Ti<sub>2</sub>Pd<sub>2</sub>InSb (Fdd2), neutral Pd self-interstitial (Pd<sub>i</sub>), 24-atom cell, from the pure elements by GGA-PBEsol → formation energy E<sub>f</sub> -0.14 eV
LaPbSbO6 (P312), neutral Cu interstitial, 27-atom cell, from the pure elements by AM05 (remark: doubtful: it includes the strain energy of another functional's geometry) → formation energy E<sub>f</sub> 1.46 eV
MgHg<sub>5</sub>SeTe<sub>5</sub> (P1), neutral Hg vacancy (V<sub>Hg</sub>) (site 3 of 5), 36-atom cell, from the pure elements by HSE (remark: doubtful: it includes the strain energy of another functional's geometry) → formation energy E<sub>f</sub> 2.36 eV
ScTeS (Cmcm), neutral O interstitial, 36-atom cell, from the pure elements by GGA-PBEsol → formation energy E<sub>f</sub> -2.05 eV
Hf<sub>2</sub>GaC (R3m), neutral Hf-on-Ga antisite (Hf<sub>Ga</sub>), 28-atom cell, from the pure elements by PET-OMat-S (machine-learned potential) → formation energy E<sub>f</sub> 1.38 eV
Ti<sub>2</sub>W<sub>2</sub>C<sub>3</sub> (R3m), neutral C vacancy (V<sub>C</sub>) (next to 6 Ti), 28-atom cell, from the pure elements by PET-OMat-S (machine-learned potential) → formation energy E<sub>f</sub> 1.87 eV
TiMo<sub>2</sub>Se<sub>6</sub> (P3m1), neutral Se vacancy (V<sub>Se</sub>) (site 3 of 6), 36-atom cell, from the pure elements by SevenNet-l3i5 (machine-learned potential) (remark: doubtful: it includes the strain energy of another functional's geometry) → formation energy E<sub>f</sub> 2.48 eV
Ti<sub>2</sub>PtSi<sub>2</sub> (P4/mbm), neutral B interstitial (B<sub>i</sub>), 30-atom cell, from the pure elements by r²SCAN → formation energy E<sub>f</sub> 1.02 eV
CsZnAs (P6<sub>3</sub>/mmc), neutral F interstitial (F<sub>i</sub>), 24-atom cell, from the pure elements by BLYP → formation energy E<sub>f</sub> -3.95 eV
KCuH<sub>2</sub> (C2/m), neutral H vacancy (V<sub>H</sub>) (site 1 of 2), 32-atom cell, from the pure elements by HSE (remark: doubtful: it includes the strain energy of another functional's geometry) → formation energy E<sub>f</sub> 1.35 eV
TiCuAl (I4mm), neutral Ti vacancy (V<sub>Ti</sub>), 27-atom cell, from the pure elements by PET-OMAD-S (machine-learned potential) → formation energy E<sub>f</sub> 2.33 eV
PdNiGe (P4/nmm), neutral Pd-on-Ni antisite (Pd<sub>Ni</sub>), 24-atom cell, from the pure elements by HSE (remark: doubtful: it includes the strain energy of another functional's geometry) → formation energy E<sub>f</sub> -0.10 eV
ZrCu<sub>9</sub>Zn<sub>2</sub> (C2/m), neutral Cu vacancy (V<sub>Cu</sub>) (site 2 of 3), 36-atom cell, from the pure elements by HSE (remark: doubtful: it includes the strain energy of another functional's geometry) → formation energy E<sub>f</sub> 0.83 eV
Mn<sub>7</sub>CdO<sub>12</sub> (Im-3), neutral O vacancy (V<sub>O</sub>), 40-atom cell, from the pure elements by r2SCAN+rVV10 → formation energy E<sub>f</sub> 4.33 eV
In7As6Sb (P1), neutral In vacancy (site 6 of 7), 28-atom cell, from the pure elements by PET-OMat-S (machine-learned potential) → formation energy E<sub>f</sub> 2.44 eV
Fe<sub>3</sub>Ir<sub>13</sub> (Amm2), neutral Fe-on-Ir antisite (Fe<sub>Ir</sub>) (site 3 of 7), 32-atom cell, Ir-rich by DFT-LDA (remark: doubtful: it includes the strain energy of another functional's geometry) → formation energy E<sub>f</sub> 0.19 eV